Calculated properties

At the HSE06 level, MgGeO₃ (magnesium metagermanate) (space group R3) (R3-type order, 62% pairs of dissimilar atoms) shows a density of 4.981 g/cc, a ⟨dNN⟩ of 1.889 angstrom, a lattice constant a of 4.983 angstrom and a cell parameter along the c axis of 26.96 angstrom. When MgGeO3 (ilmenite, R-3) is measured, the density is 4.97 g/cm³.
At the r2SCAN-L level, TaMo₂VSe₈ (space group P3m1) (constrained to the VMo₂TaS₈ lattice) shows a density of states N(E) averaged over approximately EF ± 0.4 eV of 0.284 states/eV per atom, a spin polarisation in the vicinity of the Fermi level of -11.57 % and a maximum site-projected spin moment of 0.908 Bohr magnetons.
According to r2SCAN, GaIn₃P₂Sb₂ (space group Amm2) has a lattice constant a of 4.306 angstrom, a cell length b of 8.682 angstrom, a cell parameter along the c axis of 12.30 angstrom, a density of 5.197 g/cc and a ⟨dNN⟩ of 2.574 angstrom.
At the r2SCAN level, PbNb6S16 (space group Amm2) (at 1 GPa) shows a longest Pb–X distance (X = first-shell neighbor) of 3.303 angstrom and a relative volume variation of -1.877 %.